{"formula": "tetragonal Cu3PSe4", "sg": "#121", "case": "electrons as charge carriers", "xc": "HSE06+SOC", "S at carrier concentration 1e+18 cm⁻³ and T = 900 K [μV/K]": -462, "S at carrier concentration 1e+19 cm⁻³ and T = 900 K [μV/K]": -410, "S at carrier concentration 1e+20 cm⁻³ and T = 900 K [μV/K]": -224, "S at carrier concentration 1e+21 cm⁻³ and T = 900 K [μV/K]": -95}
{"formula": "monoclinic Ag2S2Se2SiSr", "sg": "#5", "case": "holes in the valence band", "xc": "r²SCAN+SOC", "remark": "The undoped crystal's own electrons and holes change the coefficient by 10 μV/K or more up to 10¹⁸ per cm³ at 900 K, and the second set's often at heavier doping and lower temperature too. Those values hang on the gap, and on giving electrons and holes the same relaxation time. r2SCAN usually makes a gap too narrow. HSE06 gives these bands a gap of 1.35 eV", "S at carrier concentration 1e+18 cm⁻³ and T = 900 K [μV/K]": 503, "S at carrier concentration 1e+19 cm⁻³ and T = 900 K [μV/K]": 332, "S at carrier concentration 1e+20 cm⁻³ and T = 900 K [μV/K]": 153}
{"formula": "YSbF8", "sg": "P21/m", "case": "holes", "xc": "r²SCAN+SOC", "remark": "The holes are so heavy that they may hop rather than move in bands, which the calculation assumes", "S at carrier concentration 1e+18 cm⁻³ and T = 900 K [μV/K]": 839, "S at carrier concentration 1e+19 cm⁻³ and T = 900 K [μV/K]": 640, "S at carrier concentration 1e+20 cm⁻³ and T = 900 K [μV/K]": 442, "S at carrier concentration 1e+21 cm⁻³ and T = 900 K [μV/K]": 240}
{"formula": "cubic Ba2O6SnZr", "sg": "#225", "case": "holes in the valence band", "xc": "r²SCAN+SOC", "S at carrier concentration 1e+18 cm⁻³ and T = 900 K [μV/K]": 844, "S at carrier concentration 1e+19 cm⁻³ and T = 900 K [μV/K]": 646, "S at carrier concentration 1e+20 cm⁻³ and T = 900 K [μV/K]": 448, "S at carrier concentration 1e+21 cm⁻³ and T = 900 K [μV/K]": 249}
{"formula": "tetragonal ordered Cd0.2Zn0.8Se", "sg": "#119", "case": "electrons as charge carriers", "xc": "HSE06+SOC", "S at carrier concentration 1e+18 cm⁻³ and T = 900 K [μV/K]": -381, "S at carrier concentration 1e+19 cm⁻³ and T = 900 K [μV/K]": -194, "S at carrier concentration 1e+20 cm⁻³ and T = 900 K [μV/K]": -62}
{"formula": "orthorhombic ordered BaTe0.5Se0.5", "sg": "#59", "case": "holes in the valence band", "xc": "HSE06+SOC", "S at carrier concentration 1e+18 cm⁻³ and T = 900 K [μV/K]": 671, "S at carrier concentration 1e+19 cm⁻³ and T = 900 K [μV/K]": 473, "S at carrier concentration 1e+20 cm⁻³ and T = 900 K [μV/K]": 283, "S at carrier concentration 1e+21 cm⁻³ and T = 900 K [μV/K]": 121}
{"formula": "orthorhombic La3O7Ta", "sg": "#65", "case": "electrons as charge carriers", "xc": "r²SCAN+SOC", "S at carrier concentration 1e+18 cm⁻³ and T = 900 K [μV/K]": -721, "S at carrier concentration 1e+19 cm⁻³ and T = 900 K [μV/K]": -522, "S at carrier concentration 1e+20 cm⁻³ and T = 900 K [μV/K]": -325, "S at carrier concentration 1e+21 cm⁻³ and T = 900 K [μV/K]": -135}
{"formula": "PbS2", "sg": "Pa-3", "case": "holes", "xc": "HSE06+SOC", "S at carrier concentration 1e+18 cm⁻³ and T = 900 K [μV/K]": 547, "S at carrier concentration 1e+19 cm⁻³ and T = 900 K [μV/K]": 366, "S at carrier concentration 1e+20 cm⁻³ and T = 900 K [μV/K]": 186, "S at carrier concentration 1e+21 cm⁻³ and T = 900 K [μV/K]": 70}